DFT results

crystal; symmetry; case; theory; remark; result
CaAg5; F-43m; neutral Ag vacancy (16-fold site), 24-atom cell; HSE06; doubtful: a label or description may not fit the structure that was computed; N(E) within ~0.4 eV of EF 0.286 states/eV per atom
tetragonal Ti3Ag; P4/nmm, #129; -; OFR2; -; N(E) within ~0.4 eV of EF 1.158 states/eV per atom
tetragonal CsLiCdTe2(100) slab; I-4m2, #119; t_film = 6.9 Å; N12-SX; -; E_vac − E_VBM 4.57 eV
scheelite-type lutetium orthovanadate(101) slab; I41/a, #88; t_film = 9.0 Å; PBEsol; -; electron affinity 3.31 eV
tetragonal Y5RhPd4; P4/mmm, #123; -; TM; doubtful: it includes the strain energy of another functional's geometry; enthalpy of formation -0.78 eV/atom
Mo2Mn2VCo; C2/m; -; r2SCAN; -; "aggregate shear-wave velocity VS 3.594 km/s; Debye characteristic temperature from elastic data 516.5 K"
hexagonal GeSb4Te7; P-3m1; Lu substituting for Sb (site 1 of 2), 1 in 12; LDA; doubtful: it includes the strain energy of another functional's geometry; substitution energy E_sub -2.47 eV
orthorhombic Ba2CuO3; Immm, #71; -; MS2; -; N(E) within ~0.4 eV of EF 0.122 states/eV per atom
Zn2Al3; P-3m1; neutral B interstitial, 35-atom cell, Al-rich; PET-MAD-S 1.6 (machine-learned potential); -; energy of formation 0.61 eV
L12 TiPt3; Pm-3m, #221; -; AM05; -; N(E) within ~0.4 eV of EF 0.748 states/eV per atom
monoclinic In3GaAl4N8; Pm, #6; neutral V_Al center (site 3 of 4), 32-atom cell, chemical potentials of the pure elements; MS-PBEl; doubtful: it includes the strain energy of another functional's geometry; energy of formation 8.43 eV
tetragonal MgCuZn2Se4(100) slab; I-42m, #121; t_film = 5.6 Å; PBEsol; -; N(E) within ~0.2 eV of EF 0.375 states/eV per atom
Co2Pt; -; slab cut parallel to the (110) plane, ≈7-Å-thick layer, film plane {100} in the underlying cubic frame, outermost Co exchanged for Fe; BEEF-vdW; -; "N(E) within ~0.2 eV of EF 1.152 states/eV per atom; spin polarization near EF -63.15 %; maximum spin magnetic moment on a single atom 2.936 Bohr magnetons"
In5AlSb6; P-4m2; neutral Sb vacancy (site 3 of 3), 24-atom cell; r2SCAN; -; "mean outward relaxation of the nearest neighbours around the defect -0.279 angstrom; maximum atomic displacement in the host lattice 0.652 angstrom"
aluminate sodalite Cd4Al6O12S; -; neutral He_i center, 46-atom cell, chemical potentials of the pure elements; r2SCAN+D4; -; energy of formation 0.33 eV
L12 TiAl3; Pm-3m; Mg substituting for Al, 1 in 24; r2SCAN; -; N(E) within ~0.4 eV of EF 0.510 states/eV per atom